Calculated properties

| compound | space group | system | theory | remark | result |
|---|---|---|---|---|---|
| CdPbTe2 | R-3m | - | GGA-PBE | - | volume per atom 31.7 Å3/atom |
| Al2Ru | - | (10-10)-cut slab, ≈15-Å-thick layer, film plane {211} in the underlying cubic frame | GGA-PBEsol | - | length of lattice vector a 2.862 Å; lattice parameter b 6.232 Å; average nearest-neighbor distance 2.509 Å; distance between the outermost atomic planes 13.76 Å |
| In3Al2GaS2Se4 | Cm | - | PBE+D3(BJ) | - | volume per atom 25.7 Å3/atom |
| Re2C | P6_3/mmc | (10-10) surface, 5.0 Å thick layer | r2SCAN meta-GGA | - | electron work function 4.73 eV |
| ordered Si0.5Ge1.5As2O | P1 | - | GGA-PBEsol | - | formation energy -0.46 eV/atom |
| ordered RbCaAs0.5Sb0.5 | P4mm | europium dopant on a rubidium site (Eu_Rb) (next to 4 As, 4 Ca, 4 Rb and 2 Sb), +1.5% biaxial strain in the (001) plane, 1/8 doping | GGA-PBEsol | - | net spin magnetization integrated over the cell 7.927 Bohr magnetons; largest atomic spin magnetic moment 6.764 Bohr magnetons |
| dhcp Co | - | iron substitutional (Fe_Co) (site 2 of 2), x_Fe = 25% | r2SCAN meta-GGA | - | density of states within about 0.4 eV of the Fermi energy 0.855 states/eV per atom; spin polarization ratio near the Fermi energy -69.60 %; net spin magnetization integrated over the cell 7.948 Bohr magnetons; largest atomic spin magnetic moment 2.761 Bohr magnetons |
| NbCuO3 | C2/m | (100) surface, 5.1 Å thick layer | GGA-PBE | - | average nearest-neighbor distance 1.847 Å; separation of the film's two opposite outermost atomic planes 4.092 Å; smallest interatomic separation 1.798 Å |
| AlLiS2 | P3m1 | neutral vacant lithium site (Va_Li), 36 atoms per supercell, pure elements as reference | GGA-PBE | - | defect formation enthalpy ΔHf 3.24 eV |
| Ba2NaO6Cl | Fm-3m | - | PBE+D3(BJ) | - | volume per atom 13.2 Å3/atom |
| SnGeSi4O12 | C222 | - | r2SCAN meta-GGA | doubtful: the cell and its end members may not have kept one structure | GeSi2O6–SnSi2O6 mixing energy (C222 endmembers as reference) 4.455 meV per atom |
| ordered Ta0.5Nb0.5N | Imm2 | (100) surface, 4.4 Å thick layer | GGA-PBEsol | - | density of states within about 0.2 eV of the Fermi energy 0.894 states/eV per atom |